Pm-3m TmTl(100) on Fd-3m ZnGa2O4(100) by r²SCAN+rVV10 with HSE06 band edges (remark: this method failed a lab check: a barrier's change between two metals on one substrate; 4f levels left out) => Schottky barrier Φn 0.509 eV, Schottky barrier Φp 3.91 eV
Pm-3m TiRu(110) on P-4m2 Si3Ge(112) [diamond structure (110)] by r²SCAN+rVV10 with HSE06 band edges (remark: this method failed a lab check: a barrier's change between two metals on one substrate) => Schottky barrier Φn 0.402 eV, Schottky barrier Φp 0.423 eV
NiAl(110)/1L ZrSe2 contact by r²SCAN+rVV10 with HSE06 band edges (remark: this method failed a lab check: a barrier's change between two contacts, against spectra) => Schottky barrier Φn 0.267 eV, Schottky barrier Φp 0.776 eV
Pm-3m NiAl(110) on P63/mmc K3P(10-10) by r²SCAN+rVV10 with HSE06 band edges (remark: this method failed a lab check: a barrier's change between two metals on one substrate) => Schottky barrier Φn 0.469 eV, Schottky barrier Φp 0.404 eV
Au(110) [Fm-3m]/CuI(110) [F-43m] stack by r²SCAN+rVV10 with HSE06 band edges (remark: this method failed a lab check: a barrier's change between two metals on one substrate) => Schottky barrier Φn 2.01 eV, Schottky barrier Φp 0.550 eV
P63/mcm Y5Si3(10-10) on I4/mmm Ba2HfS4(110) by r²SCAN+rVV10 with HSE06 band edges (remark: this method failed a lab check: a barrier's change between two metals on one substrate) => Schottky barrier Φn -0.575 eV, Schottky barrier Φp 2.20 eV
Er/InAlP2(001) interface by r²SCAN with HSE06 band edges (remark: this method failed a lab check: a barrier's change between two contacts on one III–V crystal; this method failed a lab check: a barrier's change between two nitrides or other such compounds on Si or Ge; 4f levels left out) => Schottky barrier Φn 0.661 eV, Schottky barrier Φp 1.57 eV
Cu(100) [Fm-3m]/SrTe(100) [Fm-3m] stack, fit 2 by r²SCAN+rVV10 with HSE06 band edges (remark: this method failed a lab check: a barrier's change between two metals on one substrate) => Schottky barrier Φn 0.631 eV, Schottky barrier Φp 1.57 eV
W(100) [Im-3m]/SiO2(110) [I-42d] stack, fit 2 by r²SCAN+rVV10 with HSE06 band edges (remark: this method failed a lab check: a barrier's change between two metals on one substrate) => Schottky barrier Φn 2.78 eV, Schottky barrier Φp 5.05 eV [measured: W on SiO2 (amorphous): Schottky barrier for electrons = 3.6 eV (film)]
P63/mmc Ti2AlC(0001) on P21/m HfSe3(001) by r²SCAN+rVV10 with HSE06 band edges (remark: this method failed a lab check: a barrier's change between two metals on one substrate) => Schottky barrier Φn -0.0326 eV, Schottky barrier Φp 0.859 eV
R-3m Sb(0001) on Fmmm Rb2P3(111) by r²SCAN+rVV10 with HSE06 band edges (remark: this method failed a lab check: a barrier's change between two metals on one substrate) => Schottky barrier Φn 1.24 eV, Schottky barrier Φp 0.114 eV
Er/GaP(110) interface by r²SCAN with HSE06 band edges (remark: this method failed a lab check: a barrier's change between two contacts on one III–V crystal; this method failed a lab check: a barrier's change between two nitrides or other such compounds on Si or Ge; 4f levels left out) => Schottky barrier Φn 1.00 eV, Schottky barrier Φp 1.23 eV